Simulation summary

Q: What does r2SCAN ΔSCF on r2SCAN+rVV10 geometries give for an O atom (in C2H6InO3; bonded to 2 O) of the adsorbed product of the step O-InMe2* + O3 → O-InMe(CH2-OOOH)* (earlier: InMe3 binds at O-H and loses Me as CH4) on hydroxyl-terminated bixbyite In₂O₃(111) with 3.4 bridging OH groups per square nanometer (coverage 0.56 per nm²) (remark: not checked against measurements; the product may have lower forms)?
A: The initial-state part of the O 1s shift (relative to O bonded to 2 O in gaseous O3) is -4.82 eV.

Q: What does PBEsol ΔSCF on HSE06 geometries give for an O atom (bonded to 4 Hf at 2.14 to 2.31 Å; 2.3 Å from the defect's centre; 5.2 Å into the monoclinic HfO2 from the interface) at an O vacancy (charge +1; spin moment 1 μB; 5.9 Å into the monoclinic HfO2 from the interface) in a stack of monoclinic HfO₂(001)/amorphous SiO₂ stack (remark: atoms' shifts narrowly missed their lab check; one small model of the interface)?
A: The O 1s core-level shift in the initial-state approximation, with respect to the same atom in the absence of the defect is 0.53 eV and the final-state relaxation contribution to the O 1s BE shift vs. the same atom with no defect is -0.12 eV.

Task: estimate the r2SCAN ΔSCF on r2SCAN+rVV10 geometries result for an O atom (in C13H17HfO; bonded to C and Hf) of reacted Hf(MeCp)2Me(OMe) (split into C13H17HfO (on O) and CH3 (on Cu)) on bare Cu₂O (111) substrate (coverage 0.81 per nm²) (remark: its lab check passed, but had no case like this; another termination may be more stable; the surface is metastable, as it has a lower form; includes a rearrangement of the slab; other products may be lower).
Answer: O 1s core-level shift excluding final-state screening, relative to the same line of the substrate -0.59 eV

Task: estimate the PBEsol ΔSCF on HSE06 geometries result for an O atom (bonded to 2 Hf at 1.90 to 2.03 Å with an angle of 127°; 4.1 Å from the defect's centre; 2.4 Å into the amorphous HfO2 from the interface) at an O vacancy (charge +1; spin moment 1 μB; 3.2 Å into the amorphous HfO2 from the interface) in a stack of Si(001)–HfO₂ interface (remark: atoms' shifts narrowly missed their lab check; one small model of the interface; not converged with the cell's size).
Answer: initial-state part of ΔE_B(O 1s) w.r.t. the mean E_B of interior sites in amorphous HfO₂ with the defect absent 0.41 eV